Simulation summary

transition-state theory on optB88-vdW//r²SCAN+rVV10 run on a-SiO2 with a surface OH coverage of 4.1 per nm², reaction [C4H12NSi]* + Mo(cht)(CO)3 → [C4H12NSi]Mo(cht)(CO)2* + CO (Mo(cht)(CO)3 = tricarbonyl(cycloheptatriene)molybdenum) at a full inhibitor layer of bis(dimethylamino)dimethylsilane (bound by SiMe2(NMe2)2 + H* → SiC4H12N* + C2H7N; 2.1 per nm²), A = 1.45 nm², P = 10 Pa (remark: not checked against measurements; from a constrained structure, not a true saddle; one patch of a glass that a learned potential made; the reference layer relaxed to a lower form; the slab has a lower form; with estimated vibrations) finished: log10 of the net rate per site in s⁻¹, ignoring competing reactions (150 °C) = -8.7, log10 of the net rate per site in s⁻¹, ignoring competing reactions (250 °C) = -7.3, log10 of the net rate per site in s⁻¹, ignoring competing reactions (350 °C) = -6.4
transition-state theory on optB88-vdW//r²SCAN+rVV10 run on amorphous Si3N4 surface with 4.3 NH2 nm⁻² and 4.3 NH nm⁻², reaction [C5H7O2]* + HfCp2Me2 → Me* + [C5H7O2]Hf(C5H5)2Me (HfCp2Me2 = bis(cyclopentadienyl)dimethylhafnium) at a full inhibitor layer of acetylacetone (enol) (bound by Hacac + NH2* → C5H7O2* + NH3; 3.4 per nm²), less one molecule per cell,, A = 1.16 nm², P = 10 Pa (remark: not checked against measurements; from a constrained structure, not a true saddle; its edge-sharing tetrahedra may be unusually reactive; one patch of a glass that a learned potential made; the final products' energy is unknown; the slab has a lower form; with estimated vibrations) finished: log10 of the net rate per site in s⁻¹, ignoring competing reactions (150 °C) = -43.3, log10 of the net rate per site in s⁻¹, ignoring competing reactions (250 °C) = -35.6, log10 of the net rate per site in s⁻¹, ignoring competing reactions (350 °C) = -30.4
transition-state theory on optB88-vdW//r²SCAN+rVV10 run on a-Al2O3 with a surface OH coverage of 7.2 per nm², reaction [C4H9O3P]H* + MoCl5 → [C4H9O3P]MoCl4* + HCl at a full inhibitor layer of butylphosphonic acid (bound by BuPO3H2 + OH* → PC4H10O3* + H2O; 5.4 per nm²), A = 1.11 nm², P = 10 Pa (remark: not checked against measurements; a chelated product may be lower; from a constrained structure, not a true saddle; one patch of a glass that a learned potential made; the reference layer relaxed to a lower form; the slab has a lower form; the true top may be higher; with estimated vibrations) finished: log10 of the net rate per site in s⁻¹, ignoring competing reactions (250 °C) = -11.7, log10 of the net rate per site in s⁻¹, ignoring competing reactions (400 °C) = -9.6, log10 of the net rate per site in s⁻¹, ignoring competing reactions (550 °C) = -8.3
transition-state theory on rev-vdW-DF2//r²SCAN+rVV10 run on a-HfO2 with a surface OH coverage of 6.7 per nm², reaction ZrCl4 → ZrCl3* + Cl*, A = 1.19 nm², P = 10 Pa (remark: this method missed its lab check on sticking probabilities; includes a surface proton's move; one patch of a glass that a learned potential made; the product can fall back, so it assumes a further step that takes 1 s) finished: log10 of the net rate per site in s⁻¹, ignoring competing reactions (150 °C) = -3.6, log10 of the net rate per site in s⁻¹, ignoring competing reactions (250 °C) = -2.8, log10 of the net rate per site in s⁻¹, ignoring competing reactions (350 °C) = -2.2, log10 of the net rate per site in s⁻¹, ignoring competing reactions (450 °C) = -2.0
transition-state theory on r²SCAN+rVV10 run on pristine Ru(0001), reaction C6H15O3Si* + H2 → Si(nPr)(OMe)3 + H* at a full inhibitor layer of trimethoxy(propyl)silane (bound by Si(nPr)(OMe)3 → SiC6H15O3* + ½ H2; 1.9 per nm²), A = 1.57 nm², P = 10 Pa (remark: this method missed its lab check on layers' densities and losses; a barrierless path may exist; a higher saddle may lie on the way; the adsorbed molecule has a nearly broken bond; the loss may only thin the layer; the reference surface relaxed to a lower form) finished: log10 of the net rate per site in s⁻¹, ignoring competing reactions (150 °C) = 1.1, log10 of the net rate per site in s⁻¹, ignoring competing reactions (250 °C) = 4.2, log10 of the net rate per site in s⁻¹, ignoring competing reactions (350 °C) = 4.9, log10 of the net rate per site in s⁻¹, ignoring competing reactions (450 °C) = 4.9
transition-state theory on r²SCAN+rVV10 run on bare TiN(100), reaction CF3C2H4SH → C3H4F3S* + H* (by S-H scission, with the H going to the surface's N), 1.16 nm² cell, gas at 10 Pa (remark: this method missed its lab check on sticking probabilities; the product can fall back, so it assumes a further step that takes 1 s; with estimated vibrations) finished: log10 of the net rate per site in s⁻¹, ignoring competing reactions (150 °C) = -0.1, log10 of the net rate per site in s⁻¹, ignoring competing reactions (250 °C) = -2.8, log10 of the net rate per site in s⁻¹, ignoring competing reactions (350 °C) = -4.6, log10 of the net rate per site in s⁻¹, ignoring competing reactions (450 °C) = -5.9
transition-state theory on optB88-vdW//r²SCAN+rVV10 run on pristine Mo(110), reaction [C5H7O2]* + Mo(cht)(CO)3 → [C5H7O2]Mo(cht)(CO)2* + CO (Mo(cht)(CO)3 = tricarbonyl(cycloheptatriene)molybdenum) at a full inhibitor layer of acetylacetone (enol) (bound by Hacac → C5H7O2* + ½ H2; 3.3 per nm²), A = 1.54 nm², P = 10 Pa (remark: not checked against measurements; an unconfirmed saddle; with estimated vibrations) finished: log10 of the net rate per site in s⁻¹, ignoring competing reactions (150 °C) = -19.3, log10 of the net rate per site in s⁻¹, ignoring competing reactions (250 °C) = -16.5, log10 of the net rate per site in s⁻¹, ignoring competing reactions (350 °C) = -14.5
transition-state theory on r²SCAN+rVV10 run on bare W(110), reaction HfCl4 → HfCl3* + Cl* at a full inhibitor layer of hexafluoroacetylacetone (enol) (bound by Hhfac → C5HO2F6* + ½ H2; 2.0 per nm²), less one molecule per cell,, 1.48 nm² cell, gas at 10 Pa (remark: not checked against measurements; the product can fall back, so it assumes a further step that takes 1 s; with estimated vibrations) finished: log10 of the net rate per site in s⁻¹, ignoring competing reactions (150 °C) = 3.0, log10 of the net rate per site in s⁻¹, ignoring competing reactions (250 °C) = 2.5, log10 of the net rate per site in s⁻¹, ignoring competing reactions (350 °C) = 2.2